Computed values

r²SCAN run on cotunnite HfO₂, [010] axis strained uniaxially by -3% finished: energy relative to the unstrained cell = 8.469 meV/atom, uniaxial stress, positive in tension = -9.275 GPa
SevenNet-0+D3(BJ) (machine-learned potential) run on zinc-blende ZnS (space group F-43m), +6.75% shear strain between [110] and [001] finished: energy relative to the unstrained cell = 11.73 meV/atom, shear stress = 2.847 GPa
r²SCAN+D4 run on Ga2SeS (space group P3m1), +1.5% uniaxial strain along [1-100] finished: energy relative to the unstrained cell = 1.636 meV/atom, uniaxial stress, positive in tension = 1.502 GPa
GGA-PBEsol run on ordered Ga₀.₅Al₀.₅As (space group No. 156), (0001) in-plane biaxial strain of +1.5% finished: energy relative to the unstrained cell = 4.766 meV/atom, mean in-plane stress, positive in tension = 2.314 GPa
MACE-MPA-0 (machine-learned potential) run on Sr₂Sb₂O₂S₃ (space group No. 12), (001) in-plane biaxial strain of +2.4% finished: energy relative to the unstrained cell = 7.054 meV/atom, mean in-plane stress, positive in tension = 2.017 GPa
r²SCAN run on InAl₂N₃ (space group No. 164), +3% strain along [11̄00], no Poisson relaxation finished: energy relative to the unstrained cell = 12.02 meV/atom, uniaxial stress, positive in tension = 13.11 GPa
rev-vdW-DF2 run on MgGeN₂ (space group No. 160), [0001] axis strained uniaxially by +0.5% finished: energy relative to the unstrained cell = 0.240 meV/atom, uniaxial stress, positive in tension = 1.394 GPa
PET-MAD-S 1.6 (machine-learned potential) run on FrInO2 (space group I-42d), -1% uniaxial strain along [100] finished: energy relative to the unstrained cell = 0.326 meV/atom, uniaxial stress, positive in tension = -0.509 GPa